First-principles data

Hf₄NbC₅ (hafnium niobium carbide) [C2/m, #12], neutral vacant hafnium site (site 1 of 2), 30-atom supercell | HSE | density of states within about 0.4 eV of the Fermi level: 0.263 states/eV per atom
Pt3Si [C2/m], Au substituting for Pt (site 1 of 3), 1 in 24 | GAM | density of states within about 0.4 eV of the Fermi level: 0.320 states/eV per atom